Compound, Space group, Case, Method, Result
HfZrO4, "P-4m2, tetragonal", -, vdW-DF-cx, m_e* 0.82 m₀
SnCdO2, "Cm, monoclinic", -, rev-vdW-DF2, average distance from the Cd site to its 2 nearest neighbors 2.239 Å
GaB3N2P2, "Pmm2, orthorhombic", -, rVV10, a 3.075 Å; b 6.802 Å; lattice parameter c 5.374 Å; calculated density 2.838 g/cm3; mean nearest-neighbour distance 1.621 Å; shortest P–neighbor distance in the first coordination shell 1.802 Å
Cu2InGaO4, "P-3m1, trigonal", [1-100]–[0001] shear strain: +3.38%, HSE06, calculated energy band gap 1.86 eV
Mn2Sb2O5, "P-3m1, trigonal", under 3 GPa, optB88-vdW, maximum site-projected spin moment 4.498 μB
AlB2P2As, P3m1, -, PBE, calculated energy band gap 0.47 eV
Zn2CdS3, "Cmc21, orthorhombic", -, PBE, E_form -0.74 eV/atom
VCoB2, "I-4m2, tetragonal", under 7.5 GPa, optB88-vdW, calculated energy band gap 0.00 eV
LaLuGa2O6, "I-42m, tetragonal", -, r2SCAN, a 5.386 Å; lattice parameter c 7.726 Å; calculated density 8.141 g/cm3; mean nearest-neighbour distance 2.040 Å
Li3Fe3PdO8, "R-3m, rhombohedral", -, PBEsol, E_form -1.34 eV/atom
In5P2Sb3, Imm2, "+2% uniaxial strain along [010], other dimensions held", r2SCAN, strain energy per atom 3.340 meV/atom; axial stress under uniaxial loading (tensile positive) 1.731 GPa
In3AlGa2Se6, -, "two-dimensional crystal, biaxially strained in plane by +1.2%", PBEsol, mean nearest-neighbour distance 2.556 Å; thickness between the outermost atoms 5.061 Å; shortest Se–neighbor distance in the first coordination shell 2.480 Å; distance from Se to its farthest first-shell neighbor 2.637 Å